DFT results

- MgTa2B6 in P6/mmm: r²SCAN L* 79, CIELAB a* 0.00, CIELAB b* 3, CIE 1976 a,b chroma 3
- Mo4LaNa5O16 in No. 88: r²SCAN mean Na Bader volume 9.0 Å^3, mean La Bader volume 17.5 Å^3, mean Mo Bader volume 10.5 Å^3, mean O Bader volume 17.3 Å^3